First-principles data

YScSi2O7 (No. 12) (C2 order with 67% unlike pairs) was studied in SevenNet-0 (machine-learned potential), where its Hill shear modulus equals 57.15 GPa, its VRH Young's modulus equals 150.8 GPa, its highest zone-center phonon frequency of the computed cell equals 1055 1/cm, its energy relative to the C2 ordering with 100% unlike pairs equals 2.364 meV atom⁻¹, its Poisson's ratio (Hill) equals 0.319 and its polycrystalline longitudinal sound velocity equals 7.698 km s⁻¹.
Within PET-OMat-S (machine-learned potential), Cd4HgSe5 (Imm2) is found to have a Hill shear modulus of 14.65 GPa and a VRH Young's modulus of 39.51 GPa.
GaAlAsSb (R3m) was studied in rev-vdW-DF2, where its Hill shear modulus equals 31.33 GPa, its VRH Young's modulus equals 78.43 GPa, its C11 equals 97.25 GPa, its C12 equals 31.90 GPa, its C13 equals 26.00 GPa and its C33 equals 112.0 GPa.
MgZnAsI (No. 156) was studied in PET-MAD-S 1.6+D3(BJ) (machine-learned potential), where its Hill shear modulus equals 12.50 GPa, its VRH Young's modulus equals 32.85 GPa, its C11 equals 77.43 GPa, its C12 equals 31.11 GPa, its C13 equals 7.60 GPa and its C33 equals 40.61 GPa.